Compound  Space group  Case  Method  Remark  Result
Ti2Pt2GeSi  #160  -  DFT-PBEsol  -  elastic modulus C13 113.6 GPa; elastic modulus C33 295.2 GPa; elastic modulus C44 61.31 GPa; isotropic Poisson ratio (VRH) 0.325; longitudinal sound velocity vl (polycrystalline) 5.271 km s⁻¹; transverse elastic wave velocity in the polycrystal 2.687 km s⁻¹
Al2Se2Te  I41md  at 4 GPa  DFT (r2SCAN)  -  (V − V0)/V0 -11.20 %
AgZn2Al3  #10  -  PET-OMAD-S (machine-learned potential)  doubtful  V/N 15.5 Å³ per atom
ZrPd2P2  #164  -  SevenNet-0 (machine-learned potential)  -  compression modulus 150 GPa
PtN2O2  #166  under 3 GPa pressure  r2SCAN+D3(BJ)  -  V/N 12.5 Å³ per atom
CdHgVO4  #8  -  PET-OMat-S (machine-learned potential)  -  Hill shear modulus 30.21 GPa; Hill-averaged Young's modulus 81.83 GPa; isotropic Poisson ratio (VRH) 0.354; longitudinal sound velocity vl (polycrystalline) 4.361 km s⁻¹; transverse elastic wave velocity in the polycrystal 2.071 km s⁻¹; Debye temperature ΘD from the average sound velocity 285.0 K
Hg3ZnS2Te2  #25  -2.4% biaxial strain parallel to (001)  DFT (r2SCAN)  -  maximum first-shell S–neighbour separation r_max 2.584 angstrom; ε⊥ (normal to the (001) plane) 3.358 %
Ga2AlN2Sb  #8  -  DFT (r2SCAN)  -  lowest zone-centre optic mode frequency (negative when imaginary) 83.74 cm⁻¹
CdZrZn2  #123  -  DFT-PBEsol  -  V/N 17.4 Å³ per atom
AsSe2  C2/m  -  PBEsol+D3(BJ)  -  calculated energy gap 0.47 eV
HfPd2P2  #164  -  DFT-PBEsol  -  lowest zone-centre optic mode frequency (negative when imaginary) 116.3 cm⁻¹; phonon-limited basal-plane resistivity at 300 K 22.07 μΩ cm; phonon-limited resistivity along the c axis at 300 K 20.42 μΩ cm; electron-phonon coupling parameter 0.591; electronic mean free path at T = 300 K 4.360 nm
ScInAl2N4  #12  under 4 GPa pressure  DFT (r2SCAN)  without LO-TO splitting  top zone-centre optical mode 690 cm⁻¹
YPdZn4  #160  -  MACE-MPA-0 (machine-learned potential)  doubtful: the cell is unstable against strain in DFT  compression modulus 82 GPa
Ta4N3  #139  -  r2SCAN+SOC  -  N(E) within ~0.2 eV of EF 0.270 states/eV per atom
Na2HgO2  #139  [100] axis strained uniaxially by -1.5%  PET-OMAD-S+D3(BJ) (machine-learned potential)  -  energy relative to the unstrained structure 0.752 meV/atom; σ_uniaxial (tensile > 0) -1.116 GPa
Ga2Y2BN5  #44  -  vdW-DF-C09  doubtful: it includes the strain energy of another functional's geometry  E_form -0.88 eV per atom